Calculations on amorphous HfO2 with one added Sn atom (charge +4, mean over cells' lowest sites) with r²SCAN (remark: a learned potential made the glass) yield a net Bader charge of Sn of 2.55 e and a total magnetization of 0.0 μB.

Calculations on the Sn_i defect in V2N in P-31m with r²SCAN yield a Sn Bader charge of -0.89 e, a magnetic moment on the Sn atom of 0 μB, a defect relaxation volume of 24.5 Å³ and a shortest Sn-V interatomic distance of 2.38 Å.

Calculations on Sn at an Ti site in a-TiB2 (mean over sites) with r²SCAN (remark: a learned potential made the glass) yield a net Bader charge of Sn of 0.61 e, a Bader volume of Sn of 16.3 Å³, a magnetic moment on Sn of 0 μB and a distance between Sn and the closest atom of 2.35 Å.

With r²SCAN, we obtain for Sn_Ga–H_i in monoclinic Ga2O3 (charge 0, on the Ga site with 6 O at 1.94 to 2.07 Å, atom: Sn with 6 O at 2.02 to 2.12 Å, part of the defect) a Sn Bader charge q (ground state) of 2.54 e.